Computed values

1. Ti<sub>2</sub>ReIr [Fm-3m, cubic]: DFT-r2SCAN magnetic moment 0.00 μB per atom
2. AcRhBi [F-43m, cubic]: r2SCAN+rVV10 largest atomic moment 0.38 μB, magnetisation 0.11 T, size of the spin polarisation at Fermi level 66 %, lead of parallel spins over the best other order 16.1 meV per magnetic atom
3. Cs2AgSbTe4 [I-42m]: r2SCAN+rVV10 magnetic moment 0.00 μB per atom
4. CdCN2 [R-3m]: r2SCAN, of the electrons alone birefringence 0.650, refractive index 2.037
5. La<sub>3</sub>Si<sub>3</sub>Cl<sub>2</sub> [C2/m, monoclinic]: r2SCAN+rVV10, from the Fermi surface mean plasma frequency 1.84 eV
6. CaNiF6 [R-3]: r2SCAN+U volume 12.8 Å³ per atom
7. DyScOS<sub>2</sub> [P4/nmm, tetragonal], temperature: 300: Boltzmann equation in r2SCAN mean lattice thermal conductivity at 300 K by the Boltzmann equation in r2SCAN 7.60 W/(m K), lattice thermal conductivity in r2SCAN at 300 K in the worst direction 1.43 W/(m K), ratio of the lattice thermal conductivity in r2SCAN at 300 K in the best direction to that in the worst 7.5, mean width of the phonons, as a share of their frequency, in r2SCAN at 300 K 1.5 %, share of the lattice thermal conductivity that is tunnelling between modes at 300 K by the Boltzmann equation in r2SCAN 2 %
8. ScOAt [Pmmn, orthorhombic]: r2SCAN+D4 lowest optical vibration at Γ 26 cm⁻¹, highest vibration at Γ, with the longitudinal shift 549 cm⁻¹
9. Cs2TiCl6 [Fm-3m]: r2SCAN+rVV10 formation energy -2.24 eV per atom; vs expt.: formation enthalpy = -1797 kJ/mol
10. Sn(OH)Cl [C2/m, monoclinic]: DFT-HSE06 calculated least direct gap 3.28 eV
11. Ti2TaPd [P4/mmm]: DFT-r2SCAN formation energy -0.32 eV per atom
12. Na<sub>2</sub>SiN<sub>2</sub> [Ibam, orthorhombic]: DFT-r2SCAN density 2.74 g/cm³, energy above competing phases -22 meV/atom, cohesive energy 4.05 eV/atom
13. ScAl<sub>3</sub>C<sub>3</sub> [P6<sub>3</sub>/mmc, hexagonal]: r2SCAN+rVV10 density 3.33 g/cm³, energy above competing phases -84 meV/atom, cohesive energy 6.02 eV/atom
14. Tl<sub>2</sub>MgSe<sub>2</sub> [P-4m2, tetragonal]: r2SCAN+rVV10 electron effective mass 0.30 electron masses
15. K3AsO3 [P213]: DFT-HSE06 calculated band gap 4.81 eV
16. Pb<sub>2</sub>MgTeO<sub>6</sub> [R3, rhombohedral]: DFT-r2SCAN density 8.57 g/cm³, energy above competing phases 2 meV/atom, cohesive energy 4.28 eV/atom
17. MgZnNBr [Cmcm]: DFT-r2SCAN magnetic moment 0.00 μB per atom
18. SrTc<sub>2</sub>P<sub>2</sub> [I4/mmm, tetragonal]: DFT-r2SCAN volume 18.7 Å³ per atom
19. SrPd<sub>2</sub>P<sub>2</sub> [I4/mmm, tetragonal]: r2SCAN, for the best-conducting or the mean polarisation (remark: above a zero of ε1 at 3.52 eV that is too damped to count) energy of the lowest plasmon for the best-conducting or the mean polarisation 14.69 eV
20. PdSnS [Pca2<sub>1</sub>, orthorhombic]: DFT-r2SCAN electronic permittivity 22.97
21. ZrSeS [P3m1, trigonal], temperature: 300, bands: hse06, carriers: electrons, doping: 19: AMSET (r2SCAN's bands fitted to HSE06's, with spin-orbit coupling) Seebeck coefficient with 10¹⁹ electrons per cm³ at 300 K by AMSET -341 μV/K, peak power factor with electrons at 300 K by AMSET 33.2 μW/(cm K²), peak figure of merit with electrons at 300 K for an assumed lattice 0.59
22. AlPS4 [P-42c]: DFT-HSE06 calculated least direct gap 4.11 eV
23. LiIn<sub>2</sub> [F-43m, cubic]: DFT-PBEsol logarithmic mean energy of the phonons that couple 7.6 meV, London penetration depth without defects 41 nm, coherence length without defects 784 nm, spread of the superconducting gap over the Fermi surface 18 %, product of λ and the phonons' mean square energy 118 meV²
24. TiSnO<sub>4</sub> [Cmm2, orthorhombic], temperature: 300: Boltzmann equation in PET-MAD, on a structure that the potential relaxed and DFT didn't mean lattice thermal conductivity at 300 K by the Boltzmann equation in a learned potential 12.87 W/(m K), lattice thermal conductivity in its best direction at 300 K by the Boltzmann equation in a learned potential 16.04 W/(m K), lattice thermal conductivity in its worst direction at 300 K by the Boltzmann equation in a learned potential 9.17 W/(m K), ratio of the best direction's lattice thermal conductivity to the worst's at 300 K by the Boltzmann equation in a learned potential 1.75, mean lattice thermal conductivity with one isotope of each element at 300 K by the Boltzmann equation in a learned potential 13.03 W/(m K), mean width of the phonons, as a share of their frequency, at 300 K by the Boltzmann equation in a learned potential 3.2 %